DFT results

| compound | space group | case | functional | remark | result |
|---|---|---|---|---|---|
| adsorbed CH₃NH₂ on the Si-terminated (011) facet of IrSi (axes chosen so that b < a < c) | - | - | detailed balance with unit sticking on r²SCAN+rVV10//rev-vdW-DF2 | the same calculation in rev-vdW-DF2 missed its lab check on binding energies | log10 of the thermal desorption rate constant k_des in s⁻¹ at 200 °C -1.6; log10 of the thermal desorption rate constant k_des in s⁻¹ at 300 °C 1.5; log10 of the thermal desorption rate constant k_des in s⁻¹ at 400 °C 3.7 |
| oxygen interstitial close to the amorphous Al₂O₃/amorphous InGaZnO₄ interface | - | 0.8 Å into the amorphous InGaZnO4 from interface 1, bonded to 1 O at charge +2, bonded to 1 Al + 1 Ga + 1 Zn at charge -2 | HISS | one site in one model; shallow levels aren't counted; includes a wider rearrangement of the stack; the defect moves or rebonds away from this site | lowest-formation-energy charge state with the Fermi level at the valence band edge of amorphous InGaZnO₄ 2 e; stable charge state with the Fermi level at the conduction band minimum of a-InGaZnO₄ -2 e |
| 1,2,4-triazole adsorbed on bare Mo(110) | - | coverage 0.89 per nm², intact | r²SCAN+rVV10 | - | Bader charge on the adsorbate (net, positive for electron loss) -1.12 e; change in surface work function due to the adsorbate -0.61 eV |
| monoclinic HfO₂ | P2₁/c | interstitial N (Nᵢ), growth conditions chosen to minimise the dopant's formation energy, N chemical potential -1.03 eV referenced to the element | r²SCAN with HSE06 band edges | a lower state may be missing; not checked against measurements | midgap formation energy 5.46 eV |
| one Cl atom replacing one O atom in a-InGaZnO₄ cooled at a rate of 270 K ps⁻¹ | - | original local environment of the O site: 1 Ga at 1.83 Å, 1 Zn at 2.02 Å, 2 In at 2.14 and 2.21 Å | DD-PBE0 | a learned potential made the glass; not checked against measurements; one site in one model | reaction energy ΔE for V_O (charge 0) + ½Cl₂ → filled site (charge +1) with EF at the conduction band minimum (negative if favourable) -0.63 eV; reaction energy ΔE for V_O (charge +2) + ½Cl₂ → filled site (charge +1) with EF at the conduction band minimum (negative if favourable) -1.86 eV |
| SiHCl₂(ads) → SiHCl(ads) + Cl(ads) on NiSi(111) with mixed Ni/Si termination | - | - | optB88-vdW//rev-vdW-DF2 | the same calculation in rev-vdW-DF2 missed its lab check | reaction barrier measured from the adsorbed reactant 0.35 eV |
| D019 Rh₃Mo | P6₃/mmc | - | DFT (PBEsol) | not checked against measurements | resistivity–mean free path product for transport along a, constant-λ approximation 9.55 ×10⁻¹⁶ Ω m²; resistivity–mean free path product for transport along c, constant-λ approximation 7.72 ×10⁻¹⁶ Ω m²; orientation-averaged ρ₀λ figure of merit in the constant-mean-free-path approximation 8.85 ×10⁻¹⁶ Ω m² |
| reaction CH3* → CH2* + H* on Al/Ni-terminated NiAl(110) precovered with 5.3 CH3 per nm² | - | cell cross-section 0.94 nm^2 | optB88-vdW//rev-vdW-DF2 | the same calculation in rev-vdW-DF2 missed its lab check on clean surfaces' barriers | reaction barrier measured from the adsorbed reactant 0.95 eV; reverse barrier referenced to the products adsorbed separately 0.70 eV; ΔEa,app (covered − clean), with gas-phase reference states -0.08 eV |
| beta-SiC | - | Ru on the C site (Ru(C)), neutral point defects, number density 1·10²⁰ cm⁻³ | r²SCAN + T-matrix and Boltzmann transport | this method missed its lab check | mode-averaged phonon-defect scattering rate at ν = 2 THz 1.8 ns⁻¹; mode-averaged phonon-defect scattering rate at ν = 3 THz 160 ns⁻¹; mode-averaged phonon-defect scattering rate at ν = 4 THz 96 ns⁻¹; mode-averaged phonon-defect scattering rate at ν = 6 THz 40 ns⁻¹; mode-averaged phonon-defect scattering rate at ν = 8 THz 130 ns⁻¹; mode-averaged phonon-defect scattering rate at ν = 12 THz 120 ns⁻¹ |
| wz-AlN:Mg,Zr with 8.33% Mg and 8.33% Zr as percentages of all cation sites | - | (0001)-oriented film at -2% biaxial strain, single Al₄₀Mg₄Zr₄N₄₈ special quasirandom structure | DFT-LDA | not checked against measurements | √(C33^D/ρ) 10.09 km/s |
| gas-phase dissociative ionization e⁻ + MgCp(SMe) → Mg(SMe) + Cp⁺ + 2 e⁻ | - | - | r²SCAN-D4//ωB97X-D3(BJ) | not checked against measurements | thermochemical onset at 0 K 11.61 eV |
| bulk SiGe (F-43m) in which 3.12% of the silicon sites are occupied by carbon (impurity density 7.3×10²⁰ cm⁻³) | - | non-SOC calculation, ordered alloy host at its undoped r2SCAN lattice constants, periodic neutral impurity array | r2SCAN meta-GGA | not checked against measurements | free carriers per dopant in the host bands 0.00 |